Calculated properties

Zr$_{4}$AlGe (zirconium aluminum germanide) (I422), (321) face
functional: DFT (r2SCAN)
surface energy per unit area: 2.03 J m-2